* the reaction Rh(CH2CHCH2)(CO)2* → Rh(CH2CHCH)(CO)2* + H* on Rh(211) precovered with 7.5 O per nm², 1.07 nm² cell: harmonic transition-state theory on rev-vdW-DF2 (remark: this method missed its lab check on clean surfaces' barriers; the layer rearranges into a higher form than its reference, and a lower one may exist; may be too fast, as any rise to the separated fragments isn't counted) 200 °C forward rate constant, log10(k/s⁻¹) 7.7, 300 °C forward rate constant, log10(k/s⁻¹) 8.6, 400 °C forward rate constant, log10(k/s⁻¹) 9.3, log10 of the probability of reaction per impinging gas molecule at 300 °C, provided the layer does not block it 0.0
* reaction Ru(hfac)2(CO)2* → Ru(hfac)2(CO)* + CO* on Ru(0001) precovered with 3.8 CO per nm², 1.59 nm² cell, hfac: hexafluoroacetylacetonate: harmonic transition-state theory on optB88-vdW//rev-vdW-DF2 (remark: the same calculation in rev-vdW-DF2 missed its lab check on clean surfaces' barriers; may be too fast, as any rise to the separated fragments isn't counted) 200 °C forward rate constant, log10(k/s⁻¹) 11.7, 300 °C forward rate constant, log10(k/s⁻¹) 11.9, 400 °C forward rate constant, log10(k/s⁻¹) 12.1